Simulation summary

At the r²SCAN level, ReScB2 (Pnma) shows a magnetic moment of 0.0 μB per atom.

According to r²SCAN+U, PbFeGe3O7(OH)2·H2O (P21/m) has an E_f of -1.6 eV atom⁻¹.

At the r²SCAN, from the optical spectrum level, Al2MgGe3 (P2/m) shows a ħω_p (Drude) of 10.04 eV.

At the r²SCAN level, Hf3MgN4 (Pm-3m) shows a density of 11.33 g cm⁻³, a decomposition energy (negative if stable) of -18 meV atom⁻¹, a cohesive energy of the solid of 6.82 eV atom⁻¹ and a density of states at the Fermi energy of 0.14 per eV per atom.

According to LDA against the same mixture, TiSiS (P4/nmm) (compare: mixture) has a LDA energy relative to the mixture of competing phases of -6 meV atom⁻¹.

According to phonons alone in r²SCAN, at 300 K, L10 PdZn (P4/mmm) has an electron MFP at 300 K from r²SCAN of 30.9 nm.

At the HSE06 level, Cs2OsONI5 (I4mm) shows a calculated smallest direct gap of 2.69 eV and a calculated SOC-corrected band gap of 2.25 eV.

At the r²SCAN, quasi-harmonic to first order level, CoScC2 (Amm2) shows a r2SCAN-calculated average linear thermal expansivity at T = 300 K of 7.8 ppm/°C, a mean linear CTE (300–1000 K, r2SCAN) of 9.3 ppm/°C, a Grüneisen γ (300 K, r²SCAN) of 1.38 and a r2SCAN thermal pressure coefficient at 300 K of 3.97 MPa/K.